1. GaAlAs2 (010) (space group Cm), film 4.0 angstroms in thickness: MS2 E_vac − E_CBM 3.70 eV
2. LuYTa2O8 (space group C2), substitutional nitrogen on the oxygen site (N_{O}) (site 1 of 4), 6.25% N doping: PBE0 calculated occupied-unoccupied gap 3.070 eV, total magnetic moment per cell 1 μB, largest atomic spin magnetic moment 0.602 μB
3. β-Mg2P2O7: PBE (remark: doubtful: it includes the strain energy of another functional's geometry) enthalpy of formation -2.56 eV per atom
4. C15 CaNi2 (space group Fd-3m), neutral Ca-on-Ni antisite, 24-atom cell, Ca-rich: PBEsol formation enthalpy 2.08 eV
5. Pb2SSe (100) (space group P4/nmm), film 6.4 angstroms in thickness: LDA surface formation energy 0.67 J m⁻²
6. AlSb: PBE+D3 bulk modulus B_0 54 GPa; vs experimental value: bulk modulus = 59.2 GPa (298 K, adiabatic)
7. NbAlMo (space group P3m1), (11-20) surface, 11.3 Å film: PBEsol surface formation energy 2.36 J m⁻²
8. Hf2Sn2Se3S5 (space group Cm), sheet, 1 layer: HSE03 (remark: doubtful) ionisation energy 6.64 eV
9. bct C (space group I4/mmm), (101) surface, 8.6 Å film, hydrogen-capped: LDA E_vac − E_CBM 1.11 eV
10. Sc3AlInN5 (space group P2/m): PBEsol enthalpy of formation -1.41 eV per atom
11. Ti4AlSi4Ge3 (space group C2): PBEsol V/N 14.7 Å^3/atom
12. zinc-blende GaN, substitutional arsenic on the nitrogen site (As_{N}), site fraction 1/27: PBE0@PBE calculated largest spacing between adjacent energy levels near the Fermi level 2.822 eV, calculated occupied-unoccupied gap 2.822 eV; vs experimental value: undoped GaN (zincblende, F-43m): band gap = 3.23 eV (298 K)
13. WMoTe4 (space group Pmn2_1): r2SCAN+rVV10 density of states N(E) averaged over approximately E_F ± 0.4 eV 0.256 states/eV per atom
14. Nb3S4 (space group P63/m), neutral He interstitial, 28-atom cell: r2SCAN maximum host-atom displacement Δr_max 0.004 angstrom
15. Al5PAs3Sb (space group Cm), neutral arsenic vacancy (V_{As}) (site 3 of 3), supercell of 30 atoms: PBE mean outward relaxation of the nearest neighbours around the defect -0.328 angstrom, maximum host-atom displacement Δr_max 0.588 angstrom
16. TaNbN (space group P3m1): PBEsol (remark: without LO-TO splitting) highest Γ-point phonon frequency 560 1/cm